DFT results

## the gas-phase dissociation CF2Cl → CFCl + F
r²SCAN-D4//ωB97X-D3(BJ) results
remark: not checked against measurements
BDE(0 K): 4.25 eV

## gas-phase dissociation BH2(iPr) → BH2 + iPr
ωB97M-V//ωB97X-D3(BJ) results
remark: not checked against measurements
BDE(0 K): 4.22 eV

## gas-phase dissociation SiPh(OMe) → Si(OMe) + Ph
B2GP-PLYP-D3(BJ)//ωB97X-D3(BJ) results
remark: not checked against measurements
BDE(0 K): 3.72 eV

## the gas-phase dissociation ZrClBr2 → ZrClBr + Br
PBE0-D3(BJ)//ωB97X-D3(BJ) results
remark: not checked against measurements
BDE(0 K): 4.55 eV

## gas-phase dissociation HfEtCl3 → HfEtCl2 + Cl
r²SCAN-D4//ωB97X-D3(BJ) results
remark: not checked against measurements
BDE(0 K): 5.45 eV

## gas-phase dissociation Mo(CO)4(CNMe) → Mo(CO)4 + CNMe, CNMe: methyl isocyanide
B2GP-PLYP-D3(BJ)//ωB97X-D3(BJ) results
remark: not checked against measurements
BDE(0 K): 1.93 eV

## Br atom loss from gaseous YOBr to form YO
r²SCAN-D4//ωB97X-D3(BJ) results
remark: not checked against measurements
BDE(0 K): 4.18 eV

## gas-phase dissociation Te(OH)(OEt) → Te(OEt) + OH
r²SCAN-D4//ωB97X-D3(BJ) results
remark: not checked against measurements
BDE(0 K): 2.77 eV

## gas-phase dissociation SbCl2(SMe) → SbCl2 + SMe
r²SCAN-D4//ωB97X-D3(BJ) results
remark: not checked against measurements
BDE(0 K): 2.46 eV

## gas-phase dissociation GaMe2(PH3) → GaMe(PH3) + CH3
B2GP-PLYP-D3(BJ)//ωB97X-D3(BJ) results
remark: not checked against measurements
BDE(0 K): 1.54 eV

## the gas-phase dissociation SnF2Cl2 → SnFCl2 + F
CCSD(T)//ωB97X-D3(BJ) results
remark: not checked against measurements
BDE(0 K): 4.71 eV

## gas-phase dissociation AlMe3(PMe3) → AlMe3 + PMe3
B2GP-PLYP-D3(BJ)//ωB97X-D3(BJ) results
remark: not checked against measurements
BDE(0 K): 0.96 eV